Computed values

* amorphous Si0.63B0.37O1.084N0.487: r2SCAN with HSE06's shift (remark: a learned potential made the glass) computed Tauc gap 5.80 eV, refractive index at 633 nm 1.596